Computed values

Crystal, Space group, Case, Method, Remark, Result
AgBiOCl2, Cmcm, "ultrathin sheet, 2-layer", rev-vdW-DF2, "doubtful: the cells may differ in a second way, such as a distortion that only some of them made, so their differences needn't come from the stated change", VBM depth below vacuum 5.32 eV
Ni2GeSi, Pmc21, -, GGA-PBEsol, -, volume 12.5 Å³/atom
ScIn3, -, "(111) thin film, thickness ≈ 13 Å", GGA-PBEsol, -, density of states within about 0.2 eV of the Fermi energy 0.552 states/eV per atom
ZrSeTe, P3m1, -, PBE+D3(BJ), -, density of states within about 0.4 eV of the Fermi energy 0.267 states/eV per atom
Mo2SeTe3, P3m1, -, rev-vdW-DF2, -, cell length a 3.476 Å; cell length c 13.78 Å
Sn2S2SeTe, P3m1, "neutral missing Sn atom (V_Sn) (next to 3 S and 3 Se), 24-atom supercell", r²SCAN+D3(BJ), doubtful, density of states within about 0.4 eV of the Fermi energy 0.198 states/eV per atom
Cs2CdHgF6, Fm-3m, -, PBE0, -, computed band gap E_g 4.35 eV
CrNbO4, I-4m2, "(100) surface, 5.8 Å film", AM05, doubtful: it includes the strain energy of another functional's geometry, surface energy σ 1.05 J m-2
WSTe, R3m, "ultrathin sheet, 1 ML", HSE, doubtful, VBM depth below vacuum 6.13 eV
MgSiO3(100) surface, C2/m, 18.5 Å thin film, GGA-PBEsol, -, surface energy σ 0.25 J m-2
FeCoPt(11-20) surface, P3m1, 4.0 Å thin film, EAM (force field), -, surface energy σ 2.61 J m-2
WMoGeSi3(010) surface, Amm2, 9.1 Å thin film, r²SCAN+rVV10, -, density of states within about 0.2 eV of the Fermi energy 0.437 states/eV per atom
CdMnCl4, C2/m, "ultrathin sheet, 1 ML", LDA+U, -, max. atomic spin moment m_s 4.573 μB
Ge2SSe3, -, "neutral missing Se atom (V_Se) (site 1 of 3) in a sheet, 36-atom supercell", PBE+D3(BJ), -, density of states within about 0.4 eV of the Fermi energy 0.221 states/eV per atom
HfSTe, P3m1, "sheet, 2 layers", GGA-PBE, -, density of states within about 0.2 eV of the Fermi energy 0.166 states/eV per atom
Ga5Al3N8, P3m1, -, GGA-PBEsol, -, computed largest eigenvalue gap in the neighborhood of the Fermi level 2.260 eV; computed E_LUMO − E_HOMO 2.260 eV
GeSi3, R3m, "neutral F interstitial, 32-atom cell, Si-rich", BLYP, doubtful: it includes the strain energy of another functional's geometry, ΔE_f -1.09 eV
defect stannite ZnGa2S4(101) surface, -, 9.3 Å thin film, r²SCAN, -, electron affinity (EA) 4.01 eV
InGaAsBi, R3m, -, r²SCAN+D3(BJ)-ATM, -, volume 29.8 Å³/atom
Co3NiGe2, Pm, -, r²SCAN, -, mean nearest-neighbour (NN) distance of germanium for a coordination number of 10 2.463 Å
Cr3S4, C2/m, "(001) surface, 10.4 Å film", GGA-PBEsol, not the ground state, surface energy σ 1.54 J m-2
NbSe2, -, "As substituting for Se in a sheet, under -0.75% of biaxial strain in its plane, 12.5% As", DFT-LDA, doubtful, vacuum work function 5.58 eV
Al3GaSb4, P-43m, -, PBE+D3(BJ), -, compression modulus 54 GPa
TiNbO4(100) surface, Cmmm, 10.0 Å thin film, GGA-PBE, -, vacuum work function 4.74 eV
Sb4SeSTe4, Pm, -, PBE+D3(BJ), doubtful: the gap is so narrow that the bands may be crossed or inverted, computed minimum vertical band gap 0.067 eV
BaSrBi(010) surface, Imm2, 10.4 Å thin film, PBE+D3, doubtful: it includes the strain energy of another functional's geometry, surface energy σ 0.52 J m-2
hexagonal Li3P, P63/mmc, "Cd incorporated on the Li sublattice (Cd_Li) (9-fold site), (0001)-oriented, in-plane biaxial strain of +2%, 1 of 54 sites doped", PBE+D3(BJ), doubtful, net spin magnetic moment per cell 0.227 μB; max. atomic spin moment m_s 0.014 μB
LiInS2, -, "(11-20) thin film, ~8 Å thick, indexed on the ordered crystal's axes, outermost S replaced by Te", PBE+D3(BJ), -, computed minimum vertical band gap 1.995 eV
Mg5ZnO6(100) surface, C2/m, 19.0 Å thin film, GGA-PBE, doubtful: it includes the strain energy of another functional's geometry, surface energy σ 0.80 J m-2
YPtBi, F-43m, "neutral Bi vacancy, 24-atom cell, from the pure elements", LAK, doubtful: it includes the strain energy of another functional's geometry, ΔE_f 2.57 eV
CuZnO2, -, "(110) thin film, thickness ≈ 8 Å, indexed as {110} in the underlying tetragonal cell", GGA-PBEsol, -, VBM depth below vacuum 4.77 eV
PbGeSi14, P-42m, "neutral Ge interstitial (Ge_i), 32-site supercell, all Δμ = 0 relative to the elemental phases", r²SCAN, doubtful: it includes the strain energy of another functional's geometry, ΔE_f 3.20 eV